Q: What does r2SCAN give for Mg₂Pt₉Ga in P4/mmm, no. 123?
A: The formation energy is -0.6 eV per atom.

Q: What does HSE06 give for SrIrF₆ in C2/m, no. 12?
A: The calculated E_gap is 2.2 eV.

Q: What does r2SCAN give for HfZrAu2Ga2 in P-6m2?
A: The formation energy is -0.6 eV per atom.

Task: estimate the r2SCAN+U result for FeTiMoO6 in P42nm.
Answer: electron effective mass 1.90 m₀